Simulation summary

Y,Nb-codoped polar orthorhombic ZrO2 (Pca2₁) with 6.25% Y and 6.25% Nb on the cation sites, (001) film, 0% biaxial strain, Zr28Y2Nb2O64 SQS cell, homogeneous polarization switching with polar and spacer layers interchanged / r2SCAN+rVV10 (remark: this method missed its lab check; real films switch at far lower fields) / intrinsic coercive field from the path's steepest slope (forward) 8.1 MV/cm / intrinsic coercive field from the path's steepest slope (backward) 9.1 MV/cm
wurtzite-type GaN with magnesium substituted on 12.5% and zirconium on 12.5% of the cation sites, stress-free, one Ga36Mg6Zr6N48 SQS, homogeneous ferroelectric reversal along the path through the layered-hexagonal nonpolar reference / r2SCAN+rVV10 (remark: this method missed its lab check; real films switch at far lower fields) / intrinsic coercive field from the path's steepest slope (forward) 24.8 MV/cm / intrinsic coercive field from the path's steepest slope (backward) 25.8 MV/cm
Al-doped polar orthorhombic ZrO2 (Pca2₁) with Al on 6.25% of cation sites and charge-compensating vacancies on 1.56% of O sites, -2% biaxially strained (001) film, disorder represented by a single Zr30Al2O63 SQS, concerted polarization flip along the tetragonal pathway / r2SCAN+rVV10 (remark: this method missed its lab check; real films switch at far lower fields) / intrinsic coercive field from the path's steepest slope (forward) 11.8 MV/cm / intrinsic coercive field from the path's steepest slope (backward) 7.4 MV/cm
wurtzite GaN with Gd on 16.7% of the cation sites, (0001) film at +2% biaxial strain, one quasi-random Ga40Gd8N48 cell, uniform polarization reversal through the layered hexagonal structure / r2SCAN+rVV10 (remark: this method missed its lab check; real films switch at far lower fields) / intrinsic coercive field from the path's steepest slope (forward) 32.0 MV/cm / intrinsic coercive field from the path's steepest slope (backward) 32.1 MV/cm
wurtzite GaN alloyed with Gd at 8.33% of the cation sites, (0001) film, +3% biaxial strain, Ga44Gd4N48 SQS cell, homogeneous polarization switching via the h-BN-like structure / PBEsol (remark: the same calculation in r2SCAN+rVV10 missed its lab check; real films switch at far lower fields) / intrinsic coercive field from the path's steepest slope (forward) 29.4 MV/cm / intrinsic coercive field from the path's steepest slope (backward) 29.4 MV/cm
polar orthorhombic HfO2 (space group 29) with a cation-site Ti fraction of 18.8%, at zero stress, one Hf26Ti6O64 SQS realization, spatially uniform switching, roles of polar and spacer layers exchanged / LDA (remark: the same calculation in r2SCAN+rVV10 missed its lab check; real films switch at far lower fields) / intrinsic coercive field from the path's steepest slope (forward) 12.1 MV/cm / intrinsic coercive field from the path's steepest slope (backward) 14.2 MV/cm
In,Nb-codoped polar orthorhombic Hf0.5Zr0.5O2 (Pca2₁) with 12.5% In and 12.5% Nb on the cation sites, 0 GPa, one Hf12Zr12In4Nb4O64 quasirandom supercell, spatially uniform +P to −P switching, tetragonal pathway / r2SCAN+rVV10 (remark: this method missed its lab check; real films switch at far lower fields) / intrinsic coercive field from the path's steepest slope (forward) 9.5 MV/cm / intrinsic coercive field from the path's steepest slope (backward) 12.9 MV/cm
wurtzite GaN with Lu on 8.33% of the cation sites, (0001) film at +2% biaxial strain, one quasi-random Ga44Lu4N48 cell, uniform polarization reversal through the layered hexagonal structure / PBEsol (remark: the same calculation in r2SCAN+rVV10 missed its lab check; real films switch at far lower fields) / intrinsic coercive field from the path's steepest slope (forward) 32.0 MV/cm / intrinsic coercive field from the path's steepest slope (backward) 32.2 MV/cm
HfO2 (Pca2₁), (001) film, ε_biax = +1%, homogeneous ferroelectric switching, layer-swapping path (polar to spacer, spacer to polar) / r²SCAN (remark: the same calculation in r2SCAN+rVV10 missed its lab check; real films switch at far lower fields) / intrinsic coercive field from the path's steepest slope (forward) 18.3 MV/cm / intrinsic coercive field from the path's steepest slope (backward) 17.8 MV/cm
wurtzite AlN alloyed with Ga at 33.3% of the cation sites, stress-free, one Al32Ga16N48 SQS, homogeneous ferroelectric reversal along the path through the layered-hexagonal nonpolar reference / PBEsol (remark: the same calculation in r2SCAN+rVV10 missed its lab check; real films switch at far lower fields) / intrinsic coercive field from the path's steepest slope (forward) 36.0 MV/cm / intrinsic coercive field from the path's steepest slope (backward) 36.4 MV/cm
wurtzite ZnO alloyed with Cd at 33.3% of the cation sites, stress-free, one Zn32Cd16O48 SQS, homogeneous ferroelectric reversal along the path through the layered-hexagonal nonpolar reference / LDA (remark: the same calculation in r2SCAN+rVV10 missed its lab check; real films switch at far lower fields) / intrinsic coercive field from the path's steepest slope (forward) 16.0 MV/cm / intrinsic coercive field from the path's steepest slope (backward) 16.2 MV/cm
wurtzite AlN alloyed with In at 50% of the cation sites, stress-free, one Al24In24N48 SQS, homogeneous ferroelectric reversal along the path through the layered-hexagonal nonpolar reference / LDA (remark: the same calculation in r2SCAN+rVV10 missed its lab check; real films switch at far lower fields) / intrinsic coercive field from the path's steepest slope (forward) 33.1 MV/cm / intrinsic coercive field from the path's steepest slope (backward) 33.2 MV/cm
wurtzite Ga0.75Sc0.25N alloyed with Lu at 8.33% of the cation sites, stress-free, one Ga32Sc12Lu4N48 SQS, homogeneous ferroelectric reversal along the path through the layered-hexagonal nonpolar reference / r²SCAN (remark: the same calculation in r2SCAN+rVV10 missed its lab check; real films switch at far lower fields) / intrinsic coercive field from the path's steepest slope (forward) 21.5 MV/cm / intrinsic coercive field from the path's steepest slope (backward) 20.9 MV/cm
wurtzite Ga0.75Sc0.25N alloyed with In at 12.5% of the cation sites, stress-free, one Ga30Sc12In6N48 SQS, homogeneous ferroelectric reversal along the path through the layered-hexagonal nonpolar reference / r2SCAN+rVV10 (remark: this method missed its lab check; real films switch at far lower fields) / intrinsic coercive field from the path's steepest slope (forward) 22.8 MV/cm / intrinsic coercive field from the path's steepest slope (backward) 22.8 MV/cm
Ca-doped polar orthorhombic ZrO2 (Pca2₁) with Ca on 3.12% of cation sites and charge-compensating vacancies on 1.56% of O sites, -3% biaxially strained (001) film, disorder represented by a single Zr31CaO63 SQS, concerted polarization flip along the tetragonal pathway / r²SCAN (remark: the same calculation in r2SCAN+rVV10 missed its lab check; real films switch at far lower fields) / intrinsic coercive field from the path's steepest slope (forward) 8.3 MV/cm / intrinsic coercive field from the path's steepest slope (backward) 6.7 MV/cm
ZrO2 (polar orthorhombic, Pca2_1) with Al on 6.25% of cation sites and O-site vacancies of which 1.56% of O sites are compensating and 1.56% uncompensated, 0 GPa, one Zr30Al2O62 quasirandom supercell, spatially uniform +P to −P switching, tetragonal pathway / r²SCAN (remark: the same calculation in r2SCAN+rVV10 missed its lab check; real films switch at far lower fields) / intrinsic coercive field from the path's steepest slope (forward) 9.4 MV/cm / intrinsic coercive field from the path's steepest slope (backward) 3.1 MV/cm